Calculated properties

crystal & space group & case & theory & remark & result \\
\hline
orthorhombic Ti5Nb & #38 & (110) face, 7.8-Å-thick slab & DFT (PBEsol) & - & electron work function 3.7 eV \\
rhombohedral Ca2Rh3Al & #166 & neutral vacant Al site, 24-site supercell, all Δμ = 0 relative to the elemental phases & r2SCAN+SOC & - & energy of formation 3.2 eV \\
monoclinic Pt5Sn & #12 & neutral vacant Pt site (site 3 of 3), 36-atom supercell, Pt-rich conditions & r2SCAN meta-GGA & - & energy of formation 0.4 eV \\
orthorhombic FeCo3Pd3 & #44 & (010) face, 8.9-Å-thick slab & DFT (PBEsol) & - & surface formation energy 2.4 J m-2 \\
monoclinic NiWO4 & #13 & (010) face, 16.9-Å-thick slab & DFT (PBEsol) & not the ground state & magnetic moment per atom 0.3 μB/atom \\
triclinic Cd3Tl2Sb3 & #2 & Al on the Cd site (3-fold site), 1 out of 12 & WC & doubtful: it includes the strain energy of another functional's geometry & ΔE_sub 0.2 eV \\
MgAg2Sn & P4/mmm & - & r2SCAN+SOC & - & near-Fermi-level density of states (DOS, window half-width ≈ 0.4 eV) 0.281 states/eV per atom \\
tetragonal Ni2AuCu & #119 & - & r2SCAN meta-GGA & - & unit-cell parameter a 3.701 angstrom; c lattice constant 7.310 angstrom \\
trigonal Nb5WC3N3 & #156 & O on the N site (site 2 of 3), 1 out of 12 & mBEEF & doubtful: it includes the strain energy of another functional's geometry & ΔE_sub -1.0 eV \\
orthorhombic PdNiGeSi & #31 & - & r2SCAN meta-GGA & - & volume per atom 14 Å³/atom \\
CaPt3P & I4mm & - & DFT (PBEsol) & - & formation energy -0.9 eV per atom \\
MgZn2S2Se & Cm & neutral Zn vacancy (next to 2 S and 2 Se), 36-atom cell, from the pure elements & PET-OMat-S (machine-learned potential) & - & energy of formation 3.7 eV \\
MgSn4ZnO6 & Cm & - & rVV10 & - & bulk modulus 31 GPa \\
PtTa2Se6 & - & Mo on the Ta site in a sheet, 1 out of 6 & r2SCAN-L & - & ΔE_sub 1.4 eV \\
tetragonal MgCu4Zn3 & #123 & - & vdW-DF-cx & - & near-Fermi-level density of states (DOS, window half-width ≈ 0.4 eV) 0.251 states/eV per atom \\
PdAl & - & slab model of the (110) surface, thickness ≈ 10 Å & BLYP & - & near-Fermi-level density of states (DOS, window half-width ≈ 0.2 eV) 0.423 states/eV per atom \\